Calculated properties

r²SCAN ΔSCF predicts that an O atom (neighbours Zn at 1.94 Å (which has 4 O), Zn at 2.02 Å (4 O), Zn at 2.13 Å (3 O), In at 2.15 Å (5 O); 2.59 Å from the defect) at an O vacancy (charge 0; the missing O was bonded to 1 In and 3 Zn; nearest metals Zn at 1.5 Å, Zn at 1.6 Å, Zn at 1.6 Å, In at 2.4 Å and Zn at 3.6 Å) in amorphous In-Ga-Zn-O (In:Ga:Zn = 1:1:4) (remark: not checked against measurements; a learned potential made the glass) has an oxygen 1s core-level binding energy minus its mean value in the film without defects of 0.01 eV.

RPBE ΔSCF on r²SCAN+rVV10 geometries gives an O atom (bonded to H and C) of intact adsorbed acetic acid on pristine Cu(100) (at a coverage of 0.99/nm²) (remark: not checked against measurements) an O 1s BE shift (adsorbate-free surface WF added, ref. O bound to H and C in AcOH gas) of -2.06 eV.

r²SCAN ΔSCF gives an O atom (neighbours Ga at 1.84 Å (which has 4 O), Ga at 1.86 Å (5 O), Zn at 1.92 Å (3 O); 2.78 Å from the defect) at interstitial H (charge -1; as H on metal; nearest metals Zn at 1.6 Å, Zn at 1.7 Å, Ga at 2.5 Å, Zn at 2.5 Å and Ga at 3.0 Å) in amorphous In-Ga-Zn oxide (In:Ga:Zn = 2:1:3) (remark: not checked against measurements; a learned potential made the glass; usually not the lowest form at this charge; without the cell's charged background, about 0.2 eV higher per unit of positive charge) an oxygen 1s core-level binding energy minus its mean value in the film without defects of 0.22 eV.

r²SCAN ΔSCF on HSE06 geometries predicts that an O atom (bonded to 3 Al at 1.78 to 1.84 Å; 3.4 Å from the defect's centre; 4.6 Å into the amorphous Al2O3 from the other interface) at an O vacancy (charge +2; 5.2 Å into the amorphous Al2O3 from the interface) in a stack of amorphous ZrO2/amorphous Al2O3 heterostructure (remark: atoms' shifts narrowly missed their lab check; one small model of the interface; includes a wider rearrangement of the stack; includes this model's interface dipole) has an O 1s core-level shift with respect to the mean binding energy in the interior of a-ZrO2 without the defect of 2.12 eV.

PBEsol ΔSCF on r²SCAN geometries gives an O atom (bonded to 2 Zr at 2.17 to 2.28 Å, 1 Hf at 2.21 Å and 1 La at 2.54 Å; bonded to the added La; 4.0 Å into the orthorhombic Hf0.5Zr0.5O2 from the electrode's outer plane that the polarization points towards) at La on Hf's site (2.4 Å into the orthorhombic Hf0.5Zr0.5O2 from the electrode's outer plane that the polarization points towards) in a stack of W(001)/Hf0.5Zr0.5O2/W(001) heterostructure with Hf0.5Zr0.5O2 in the orthorhombic phase (remark: atoms' shifts narrowly missed their lab check; one small model of the interface; the shift's zero is unsure by a few tenths of an eV) an O 1s core-level binding-energy shift relative to the mean line 3 to 5.5 Å from the metal in the defect-free orthorhombic Hf0.5Zr0.5O2 of -0.19 eV, an initial-state part of the O 1s shift (relative to the mean line 3 to 5.5 Å from the metal in the orthorhombic Hf0.5Zr0.5O2 without the defect) of 0.10 eV and a final-state (screening) part of the O 1s shift (relative to the mean line 3 to 5.5 Å from the metal in the orthorhombic Hf0.5Zr0.5O2 without the defect) of -0.29 eV.

PBEsol ΔSCF on HSE06 geometries predicts that an O atom (bonded to 1 Zn at 2.06 Å and 3 In at 2.12 to 2.18 Å; 5.3 Å from the defect's centre; 4.7 Å into the amorphous InGaZnO4 from the other interface) at an O vacancy (charge +2; 6.3 Å into the amorphous InGaZnO4 from the interface) in a stack of amorphous HfO2/amorphous InGaZnO4 heterostructure (remark: atoms' shifts narrowly missed their lab check; one small model of the interface; includes a wider rearrangement of the stack; atoms move off their sites) has an O 1s core-level shift with respect to the mean binding energy in the interior of a-InGaZnO4 without the defect of 0.26 eV, an O 1s initial-state shift with respect to the average binding energy in the interior of the amorphous InGaZnO4 without the defect of 0.43 eV and an O 1s CLS, screening part (ref. mean line inside defect-free a-InGaZnO4) of -0.17 eV.

LAK ΔSCF on r²SCAN geometries gives an O atom (of a hydroxyl; neighbours Zn at 1.96 Å (which has 5 O), Ga at 2.10 Å (5 O), Zn at 2.40 Å (5 O); H at 0.973 Å; 0.97 Å from the defect) at interstitial H (charge +1; as a hydroxyl; nearest metals Zn at 2.4 Å, Ga at 2.7 Å, Zn at 2.8 Å, Ga at 2.8 Å and Zn at 2.9 Å) in amorphous InGaZnO4 of low density (5.53 g/cm³) (remark: a learned potential made the glass; without the cell's charged background, about 0.2 eV higher per unit of positive charge) an oxygen 1s core-level binding energy minus its mean value in the film without defects of 1.01 eV.

HSE06 ΔSCF on r²SCAN geometries gives an O atom (neighbours Ga at 1.86 Å (which has 4 O), Ga at 1.95 Å (4 O), In at 2.06 Å (6 O); 2.61 Å from the defect) at an O vacancy holding two H (charge 0; as two H on metals; the missing O was bonded to 2 In and 1 Ga; nearest metals Ga at 1.7 Å, In at 2.2 Å, In at 2.2 Å, In at 3.6 Å and Ga at 3.7 Å) in amorphous InGaO_x (In/Ga = 1/1) (remark: not checked against measurements; a learned potential made the glass) an oxygen 1s core-level binding energy minus its mean value in the film without defects of -0.30 eV.